DFT results

Crystal	Symmetry	System	Functional	Remark	Result
Ba₂CaTeO₆	Fm3̄m, No. 225	(100) face	band alignment (HSE06, as a correction to r²SCAN)	from the mean of two faces 0.9 eV apart; about 1.5 eV more on a face of like energy	HSE06 conduction band offset relative to cubic SiC 3.84 eV
thortveitite-type Tm₂Si₂O₇	-	neutral O monovacancy, under oxygen-rich conditions	HSE06 hybrid DFT	-	defect formation enthalpy ΔH_f 5.8 eV
Al₂Mo₃O₁₂	Pbcn, No. 60	substitutional Bi on the Mo site	r²SCAN, against HSE06's band edges	-	defect donor level below the conduction band edge 3.07 eV; acceptor level position above E_v 2.21 eV; min(E_T − E_V, E_C − E_T) for the deepest defect level 2.21 eV
MnMo₃Sb₄O₄F₃₆	P1, No. 1	-	r²SCAN+U+rVV10	the magnetic order is undecided	net magnetic moment μ 0.0 Bohr magnetons per atom
Zn(NO₃)₂	Pa3̄, No. 205	-	r2SCAN meta-GGA	-	net magnetic moment μ 0.0 Bohr magnetons per atom
Zr₂V₂N₃	C2/m, No. 12	-	r2SCAN meta-GGA	the magnetic order is undecided	net magnetic moment μ 0.1 Bohr magnetons per atom
Hg₈Zn₃RhSe₁₂	P1, No. 1	-	r²SCAN+rVV10	-	largest atomic magnetic moment 1.44 Bohr magnetons; magnetic polarization J 0.00 T; energy advantage of parallel spin alignment over the best alternative arrangement -53 meV per magnetic atom
Ca₇Sn₃O₂	Cmmm, No. 65	-	r2SCAN meta-GGA	-	volume per atom 23 A^3/atom